| formula | system | theory | remark | result |
|---|---|---|---|---|
| amorphous InGaZnO4 with a low mass density of 5.53 g cm⁻³ | O atom (bonded to 1 In and 2 Ga at 1.89 to 2.07 Å), sample 6, generated by quenching, no defect introduced | r²SCAN | such values missed their lab check; a learned potential made the glass | ¹⁷O C_Q 6.13 MHz; electric field gradient asymmetry parameter 0.60 |
| amorphous In-Ga-Zn oxide (In:Ga:Zn = 2:1:3) | O atom (bonded to 1 In, 1 Ga and 2 Zn at 1.89 to 2.52 Å), defect-free, quenched sample 1 | HSE06 on r2SCAN geometries | such values missed their lab check; a learned potential made the glass; the sign means little, as η is near 1 | ¹⁷O C_Q 3.47 MHz |